DFT results

Task: estimate the PBE result for GeHf₅N₈ (No. 6).
Answer: mean distance from the Hf site to its 4 nearest neighbours 2.074 Å

Q: What does PBEsol give for Hf₂N₄Si (No. 9)?
A: The mean distance from the Hf site to its 4 nearest neighbours is 2.119 Å.

Task: estimate the PBEsol result for GeHf₃O₈ (No. 5).
Answer: mean distance from the Hf site to its 4 nearest neighbours 1.932 Å

Q: What does PBEsol give for Ge₂HfN₈Si₃ (No. 6)?
A: The mean distance from the Hf site to its 4 nearest neighbours is 1.987 Å.

Q: What does PBEsol give for Hf₂O₆Sn (No. 5)?
A: The mean distance from the Hf site to its 4 nearest neighbours is 1.937 Å.

Q: What does LDA give for GeHfO₆Si (No. 3)?
A: The mean distance from the Hf site to its 4 nearest neighbours is 1.915 Å.

Task: estimate the PBE result for HfSiO₄ (hafnium orthosilicate) (No. 4).
Answer: mean distance from the Hf site to its 4 nearest neighbours 1.941 Å

Q: What does PBEsol give for Ge₃HfN₈Si₂ (No. 6)?
A: The mean distance from the Hf site to its 4 nearest neighbours is 1.991 Å.

Q: What does PBE give for HfN₂OSi (No. 8)?
A: The mean distance from the Hf site to its 4 nearest neighbours is 2.065 Å.

Q: What does PBEsol give for HfO₈Si₂Zr (No. 6)?
A: The mean distance from the Hf site to its 4 nearest neighbours is 2.003 Å.

Q: What does PBEsol give for ordered Zr₀.₅Hf₀.₅O₂ (No. 5)?
A: The mean distance from the Hf site to its 4 nearest neighbours is 1.937 Å.

Q: What does PBE give for HfSi2Ge3 (Cm)?
A: The mean distance from the Hf site to its 4 nearest neighbours is 2.833 Å.